DFT results

Compound; System; Theory; Remark; Result
amorphous In-Ga-Zn oxide (In:Ga:Zn = 5:1:6); "O atom (of a hydroxyl; neighbours Zn at 2.15 Å (which has 5 O), Zn at 2.20 Å (5 O), In at 2.25 Å (5 O), In at 2.61 Å (6 O); H at 0.998 Å; 1.0 Å from the defect) at interstitial H (charge -1; as a hydroxyl; nearest metals Zn at 2.3 Å, Zn at 2.3 Å, Zn at 2.5 Å, In at 2.6 Å and Ga at 2.7 Å)"; HSE06 ΔSCF on r2SCAN geometries; "a learned potential made the glass; it may ionize in a larger cell; metals trap two of the electrons, and in HSE06 such forms are almost never as stable as charge +1; includes a lasting rearrangement of the glass; without the cell's charged background, about 0.2 eV higher per unit of positive charge"; O 1s core-level binding energy shift relative to the O average in the defect-free film 0.98 eV
a-InGaZnO4 at a low density of 5.53 g/cm³; "O atom (neighbours Zn at 1.95 Å (which has 4 O), Zn at 1.95 Å (5 O), In at 2.04 Å (5 O); 2.46 Å from the defect) at interstitial H (charge -1; as H on metal; nearest metals In at 1.7 Å, Zn at 2.7 Å, In at 2.7 Å, Zn at 3.9 Å and Ga at 3.9 Å)"; LAK ΔSCF on r2SCAN geometries; "not checked against measurements; a learned potential made the glass; usually not the lowest form at this charge; includes a lasting rearrangement of the glass; without the cell's charged background, about 0.2 eV higher per unit of positive charge"; O 1s core-level binding energy shift relative to the O average in the defect-free film -0.90 eV
m-hafnium oxide; Sn_Hf-Mg_Hf complex, charge 0, atom: O with 1 O at 1.49 Å, 1 Mg at 2.06 Å and 1 Hf at 2.20 Å, 2.1 Å from the defect; r2SCAN ΔSCF; such values missed their lab check; "O 1s binding energy shift with respect to the corresponding site in the pristine bulk 2.11 eV; O 1s core-level binding energy shift relative to the average over O sites in the perfect crystal 1.87 eV; initial-state contribution to the O 1s core-level shift relative to the same site in the perfect crystal 1.96 eV; ΔEB(O 1s) due to final-state effects (vs. the same site in the pristine host) 0.15 eV"
(101)-oriented α-cristobalite SiO2 with a single-silanol surface concentration of 4.9 × 10¹⁴ cm⁻²; "O atom (in C2H8GaHfO3; bonded to H, Hf and Ga) of the adsorbed product of the step Hf-O-H* + GaMe3 → Hf-O-GaMe2* + CH4 (earlier: HfCl4 binds at O-H and loses Cl as HCl, then H2O replaces the grafted group's Cl with OH, releasing HCl (three times)), adsorption density 0.61 nm⁻²"; HSE06 ΔSCF on r2SCAN+rVV10 geometries; "not checked against measurements; the product may have lower forms"; EB(O 1s) − EB(O 1s of O bonded to 2 H in gas-phase H2O) -1.64 eV
α-alumina; Al_i, charge +3, atom: O with 5 Al at 1.85 to 2.15 Å, 1.9 Å from the defect; r2SCAN ΔSCF; such values missed their lab check; "change in oxygen 1s binding energy from its perfect-crystal value 1.95 eV; initial-state component of the oxygen 1s XPS chemical shift, referenced to the defect-free host 2.09 eV; final-state contribution to the O 1s core-level shift relative to the perfect crystal -0.14 eV"
amorphous Al2O3 sandwiched between two Ru(0001) electrodes; "O atom (bonded to 2 Al at 1.74 to 1.79 Å and 1 Ru at 2.11 Å; 2.1 Å into the amorphous Al2O3 from the electrode's outer plane) in a stack"; LAK ΔSCF on r2SCAN geometries; "atoms' shifts narrowly missed their lab check; one small model of the interface; the stack has a lower, rebuilt form; the shift's zero is unsure by a few tenths of an eV"; O 1s BE shift (reference: mean peak position in amorphous Al2O3, 3–5.5 Å from the metal) -0.94 eV
pristine AlN (10-10) facet; "O atom (bonded to H and C; donating an H bond to N) of intact adsorbed HCOOH, adsorption density 1.08 nm⁻²"; PBEsol ΔSCF on r2SCAN+rVV10 geometries; "not checked against measurements; at best metastable, as a reacted form is lower"; ΔEB(O 1s) referenced to gas-phase HCOOH (O bonded to H and C) -3.93 eV
crystalline Si(110) with a nitrided SiO2 overlayer; "O atom (bonded to 2 Si at 1.62 to 1.66 Å with an angle of 145°; 3.4 Å from the defect's centre; 0.5 Å into the amorphous SiO2 from the interface) at a Si dangling bond (backed by three Si, a centre of the Pb family) (charge 0; spin moment 1 μB; 1.0 Å into the Si from the interface) in a stack"; PBEsol ΔSCF on HSE06 geometries; "atoms' shifts narrowly missed their lab check; one small model of the interface; the mean of any spin-split line"; oxygen 1s binding energy minus its average over the interior of the amorphous SiO2 lacking the defect -0.72 eV